DFT results

ordered BeTe0.5Se0.5 (I-42d, tetragonal), H_i, growth conditions most conducive to defect formation; r²SCAN with HSE06 band edges; formation energy for EF in the middle of the band gap: 2.03 eV
Y3ScO6 (Ia-3, cubic), V_Sc, growth conditions most conducive to defect formation; r²SCAN with HSE06 band edges; formation energy at the VBM for charge state +1: 5.30 eV; formation energy at the VBM for charge state 0: 6.30 eV; formation energy at the VBM for charge state -2: 8.57 eV; formation energy at the VBM for charge state -3: 10.31 eV
zinc-blende SiGe (F-43m), P on Si's site next to Sn on Ge's site, an ordered alloy; HSE (remark: P_Si–Sn_Ge(+1) can rearrange into a lower defect; P_Si(+1) can rearrange into a lower defect; Sn_Ge(0) can rearrange into a lower defect); pair binding energy (P_Si^1+ + Sn_Ge^0 → (P_Si–Sn_Ge)^1+, energy released on pairing): 0.18 eV
chalcopyrite-ordered GaSb0.5As0.5, H_i, growth conditions most conducive to defect formation; r²SCAN+rVV10 with HSE06 band edges; formation energy for EF in the middle of the band gap: 2.05 eV
LaGaOSe2 (Pca21, orthorhombic), (100) slab, half a layer of La2Se2 termination above Se; r²SCAN; isotropic surface stress f (tensile positive): -0.4 N/m
cadmium(II) telluride, (H_i–V_Cd) defect complex; HSE; pair binding energy (Fermi level at the valence band maximum, energy released on pairing): 0.80 eV; pair binding energy (Fermi level in the middle of the gap, energy released on pairing): 1.31 eV; pair binding energy (Fermi level at the conduction band minimum, energy released on pairing): 0.97 eV; pair binding energy (neutral pair from neutral constituents, energy released on pairing): 1.89 eV
AgMgInF6 (P42nm), F vacancy, site 4c at 0.17 0.17 0.5; DD-RSH-CAM; ε(1+/1−) − Ev: 5.22 eV; Ec − ε(1+/1−): 2.10 eV
CuPt2S4 (P2/m, monoclinic), Cl_S, Wyckoff position 2m at (0.25, 0, 0.76), chemical-potential limit giving the lowest defect formation energy; r²SCAN with HSE06 band edges; formation energy for EF in the middle of the band gap: 0.83 eV